Computed values

BaCa2RhO5 [Immm] by r2SCAN, with PBEsol+U's ε∞ -> maximum zone-center phonon frequency with LO-TO splitting 767 cm^-1, zero-frequency birefringence 3.10
Gd₂InSbO₇ [Imma, No. 74] by r2SCAN, with HSE06's ε∞ -> maximum zone-center phonon frequency with LO-TO splitting 783 cm^-1, highest principal index of refraction 1.99